* cubic gold niobium fluoride (AuNbF6) in Fm-3m: LAK theoretical smallest direct gap 2.396 eV
* CoNiCuGa2 in P3m1: HSE06 hybrid DFT lowest optical phonon at the zone centre (negative if imaginary) 117.3 cm⁻¹